{"compound": "HfZrO4", "space_group": "P212121", "method": "SevenNet-l3i5 (machine-learned potential)", "ΔE_mix vs. Pbca HfO2 and Pbca ZrO2 [meV per atom]": 2.085}